Compound; Symmetry; Method; Result
SnSi2Ge3C6; Cm, No. 8; r²SCAN; "average nearest-neighbor distance around Si (CN = 4) 1.920 angstrom; average nearest-neighbor distance around Ge (CN = 4) 1.992 angstrom"
Zn4Si3GeN8; P1, No. 1; PBE; average nearest-neighbor distance around Si (CN = 4) 1.772 angstrom
Ge8SnSi; Cm, No. 8; PBEsol; "average nearest-neighbor distance around Si (CN = 4) 2.417 angstrom; average nearest-neighbor distance around Sn (CN = 4) 2.610 angstrom"
Si4SSe7; C2; r²SCAN; average nearest-neighbor distance around Si (CN = 4) 2.271 angstrom